Calculated properties

Formula & Space group & System & Theory & Remark & Vertical photoionization energy for hole emission from charge state +4 [eV] \\
\hline
ordered Hf$_{0.5}$Zr$_{0.5}$O$_{2}$ & Pc & N$_{i}$, N↑ − N↓ equivalent to 1 μB at q = +4 and 0 μB at q = +3, higher-lying local minimum at q = +3 & DD-r²SCAN & one charge is never the lowest (negative U); an unsure charge correction; the host also self-traps holes; such values missed their lab check & 2.99 \\